formula & symmetry & system & theory & remark & result \\
\hline
rhombohedral BaTiH₄ & No. 166 & neutral barium monovacancy, 42 atoms per supercell & DFT-r2SCAN & doubtful: the cells may differ in a second way, such as a distortion that only some of them made, so their differences needn't come from the stated change & density of states within about 0.4 eV of the Fermi level 0.100 states/eV per atom \\
LaIr2Zn2B & P4/mmm & - & DFT-PBEsol & - & density of states within about 0.4 eV of the Fermi level 0.300 states/eV per atom \\
L12 TiIr3 & Pm-3m & In substituting for Ti, 1 in 8 & mBEEF & - & density of states within about 0.4 eV of the Fermi level 0.717 states/eV per atom \\
Nb2TiMoC4 & I-4m2 & Hf substituting for Mo, 1 in 4 & r2SCAN+rVV10 & - & density of states within about 0.4 eV of the Fermi level 0.364 states/eV per atom \\
orthorhombic Sn₅Ge₉ & No. 44 & - & rev-vdW-DF2 & - & density of states within about 0.4 eV of the Fermi level 0.116 states/eV per atom \\
monoclinic SrCaCo₄GaB₃ & No. 5 & - & DFT-r2SCAN & - & density of states within about 0.4 eV of the Fermi level 0.309 states/eV per atom \\
cubic ZrFeCo₄ & No. 216 & - & r2SCAN+rVV10 & - & density of states within about 0.4 eV of the Fermi level 0.914 states/eV per atom; spin polarisation near the Fermi level -56.96 %; largest spin moment on one atom 3.097 μB \\
YSc2ZrSb2 & I4mm & neutral Sb vacancy (next to 4 Sc, 4 Y and 1 Zr), 30-atom cell & SCAN & - & density of states within about 0.4 eV of the Fermi level 1.004 states/eV per atom \\
tetragonal CaNi₈ & No. 139 & neutral nitrogen interstitial, 27 atoms per supercell & DFT-r2SCAN & - & density of states within about 0.4 eV of the Fermi level 1.029 states/eV per atom; spin polarisation near the Fermi level -62.61 %; net spin moment of the cell 13.36 μB; largest spin moment on one atom 0.721 μB \\
orthorhombic VWRhPt & No. 47 & copper on the platinum site, substitution level 1/8 & DFT-PBEsol & - & density of states within about 0.4 eV of the Fermi level 0.670 states/eV per atom \\
tetragonal Hf₅Zr₂N₇ & No. 139 & carbon on the nitrogen site (site 2 of 4), with 7.14% carbon & DFT-r2SCAN & - & density of states within about 0.4 eV of the Fermi level 0.286 states/eV per atom \\
orthorhombic IrIn₃ (100) surface & No. 62 & 3.7 Å thick & DFT-r2SCAN & - & density of states within about 0.4 eV of the Fermi level 0.448 states/eV per atom \\